{"formula": "Ba₂Sr₄Ni₂SO₇", "sg": "P1̄, no. 2", "xc": "GAM", "largest on-site spin moment [μ_B]": 1.277}
{"formula": "Ca₂FeO₃", "sg": "P3̄m1, no. 164", "xc": "N12", "largest on-site spin moment [μ_B]": 3.485}